Computed values

[DFT-PBEsol] Sn2GeSi7 (R3m): volume = 23 Å³ per atom
[HISS] Zr3VP4 (P3m1, No. 156): density of states within about 0.2 eV of the Fermi level = 0.325 states/eV per atom
[DFT-r2SCAN] K4Pt2Se3S (C2, No. 5): mean electronic relative permittivity = 5.365, long-wavelength refractive index (mean over directions) = 2.316
[DFT (LDA)] Cd2B (P-3m1, No. 164): energy of formation = 0.3 eV per atom